crystal  space group  method  result
orthorhombic Ca2CdSbP  Cmc2_1  r2SCAN meta-GGA  theoretical Eg 0.77 eV
Sb2TeSe2  R3m  r2SCAN+rVV10  formation energy per atom -0.23 eV per atom
hexagonal LaZnSn  P6_3/mmc  r2SCAN meta-GGA  formation energy per atom -0.77 eV per atom
orthorhombic AgCd2InS4  Pmn2_1  r2SCAN+rVV10  theoretical Eg 1.22 eV
hexagonal BaSr2In6O12  P-6  HSE06 hybrid DFT  theoretical Eg 3.51 eV
orthorhombic CeFeCo  Imma  r2SCAN meta-GGA  formation energy per atom -0.02 eV per atom
rhombohedral Sc5SiTe4  R-3m  r2SCAN+rVV10  ρ_calc 5.20 g/cc; energy above the lowest-energy combination of other phases 13 meV/atom; E_coh per atom 4.86 eV per atom; electronic density of states at the Fermi level N(EF) 0.49 per eV per atom
CePd7Au4  P-1  r2SCAN meta-GGA  shear modulus 35 GPa; modulus of elasticity in tension 98 GPa